Computed values

- Hf₄InC₂Sb in P6̄m2, No. 187, at 2.5 gigapascals: r²SCAN-L calculated band-gap energy 0.00 eV